Compound, Symmetry, System, Functional, Result, observed
tetragonal Au3Ag2, "I4/mmm, #139", "neutral silver-on-gold antisite defect (Ag_Au) (next to 8 Ag and 4 Au), 25-site supercell", DFT (r2SCAN), DOS within ~0.4 eV of E_F 0.240 states/eV per atom, -
L12 Fe3Ga, -, -, HSE03, computed bandgap 0.0 eV, -
monoclinic LiBeN, "P2_1/c, #14", -, hybrid DFT (HSE06), computed bandgap 3.9 eV, -
TaAs2, I4/mmm, "(001) surface, 8.5 Å film", MS1, workfunction 4.8 eV, -
tetragonal Cu6InO8, "I4/mmm, #139", "nitrogen substituting for oxygen (N_O), on 1 of 16 sublattice sites", MACE-MPA-0 (machine-learned potential), substitution energy E_sub 3.2 eV, -
monoclinic ZrO2 (zirconium oxide), "C2/m, #12", "(010) surface plane, 10.4 Å thick film", DFT (PBEsol), conduction band minimum below the vacuum level 2.4 eV, ZrO2 (phase not stated): electron affinity = 2.07 eV
monoclinic PbSnSTe(010) slab, "Cm, #8", 6.4 Å thick film, DFT (LDA), conduction band minimum below the vacuum level 4.1 eV, -
orthorhombic Ca6Zn5Ga(010) slab, "Cmmm, #65", 7.6 Å thick film, DFT (r2SCAN), mean nearest-neighbor separation 3.087 Å; distance between the top and bottom atomic planes of the slab 5.174 Å; minimum interatomic distance 2.997 Å, -